[PET-OMAD-S (machine-learned potential)] tetragonal Sc4ZrAg5 (P4/mmm): ΔEf = -0.24 eV atom⁻¹
[PBEsol] tetragonal Y3Si2C2 (I4/mmm): incompressibility = 103 GPa